Simulation summary

According to hybrid DFT (HSE06), B-site vanadium in cubic BN (charge +1, spin 1/2, about D2d symmetry, nucleus: V with 4 N at 1.79 Å, part of the defect and with the most spin) (remark: not checked against measurements) has a quadrupole coupling eQVzz/h of ⁵¹V of -7.78 MHz and a field-gradient asymmetry η of 0.00.